First-principles data

compound & symmetry & system & theory & remark & result \\
\hline
pair of H atoms in an O vacancy of amorphous InGaZnO4 (cooling rate 3 K/ps) & - & site-averaged value & DD-PBE0 + transition-state theory with r2SCAN prefactors & a learned potential made the glass; not checked against measurements; in r2SCAN it would probably ionise first at some sites & lg of the lowest-barrier 2 metal–H → H2 rate in s⁻¹, 0 charge state, 100 °C -3.3; lg of the lowest-barrier 2 metal–H → H2 rate in s⁻¹, 0 charge state, 250 °C 1.5; lg of the lowest-barrier 2 metal–H → H2 rate in s⁻¹, 0 charge state, 400 °C 4.1 \\
c-In2O3 & - & Cu-on-In substitution, charge 0, spin 1, on the In site with 6 O at a mean 2.18 Å, about S6 symmetry, nucleus: In with 6 O at 2.18 to 2.19 Å, 5.07 Å from the atom with the most spin, mean of 6 alike & r2SCAN on HSE06 geometries & - & e²Qq/h of ¹¹⁵In 145 MHz; Voronoi spin population of the atom 0.000 electrons \\
monoclinic HfO2 & - & Mo-on-Hf substitution, minimum-energy configuration at every charge state & r2SCAN & the supercell may bias an open shell's anisotropy; not checked against measurements & change in formation energy per unit tensile biaxial strain in the (001) plane for charge state +1 with the Fermi level at the valence band maximum 108 meV/%; linear coefficient of E_f(ε) for uniaxial stress in the [100] direction, ε > 0 in tension, charge state +1, εF at the VBM 64 meV/% \\
wurtzite ZnO with Mg on 16.7% of the cation sites & - & (0001) film at +2% biaxial strain, one quasi-random Zn40Mg8O48 cell, single domain & r2SCAN & not checked against measurements & piezoelectric modulus e33 1.68 C m⁻²; piezoelectric modulus e31 -0.50 C m⁻²; piezoelectric modulus e15 -0.40 C m⁻²; effective e31 of a clamped film -1.55 C m⁻² \\
diamond cubic Si & - & H in an interstitial position complexed with H in an interstitial position, charge 0, nearly D2d symmetry, local vibrational mode: the 4th highest of 4, mainly a rattling of the whole H2 molecule & r2SCAN & - & ν_harm 662 cm⁻¹ \\
W(110) (clean surface) & - & reaction [C2H3O2]* + MoO2Cl2 → Cl* + [C2H3O2]MoO2Cl* at a full inhibitor layer of acetic acid (bound by AcOH → C2H3O2* + ½ H2; 7.4 per nm²), 1.48 nm² supercell & optB88-vdW//r2SCAN+rVV10 & not checked against measurements; an unconfirmed saddle; the adsorbed precursor is ionized, so this holds only at about one per cell & activation energy from the adsorbed state 2.15 eV \\
•N≡Ga3 center near the SiO2 interface with polar Al0.25Ga0.75N surfaces & - & 0.9 Å into the Al0.25Ga0.75N from interface 2, the N face, (000-1), of Al0.25Ga0.75N against SiO2, total charge 0, reaction: N• + H2 → N-H + H & r2SCAN & one path at one site in one model; a route with other bond changes is lower; a higher saddle may be missing; only H's modes are counted; not checked against measurements & ZPE correction to the forward barrier (H) 0.059 eV; zero-point vibrational energy (ZPVE) correction to the forward barrier height, deuterium case 0.042 eV; ΔZPE of the reverse barrier with hydrogen 0.042 eV; change in reverse barrier height due to zero-point energy, D case 0.030 eV; ZPE(final state) − ZPE(initial state), H isotope 0.017 eV; ZPE correction to ΔE_rxn with D in place of H 0.012 eV \\
NiAl & Pm-3m & random vacancies on the Al sublattice, Al-site fraction 24%, overall site fraction 11.8/100 & r2SCAN on PBEsol geometries & many defects may have changed form on relaxing; not fully relaxed & N(EF) 0.52 states/(eV atom) \\